Calculated properties

According to DFT (r2SCAN), HfTiGa4Al6 [I-42m] (remark: doubtful: the cell and its end members may not have kept one structure) has a ΔE_mix vs. P-4m2 HfGa2Al3 and P-4m2 TiGa2Al3 of 5.933 meV atom⁻¹.